compound & symmetry & system & functional & E$_{form}$ [eV] \\
\hline
Sc4Ga2CN & P-3m1 & neutral Sc vacancy (next to 3 C), 32-atom cell, from the pure elements & SevenNet-l3i5 (machine-learned potential) & 4.36 \\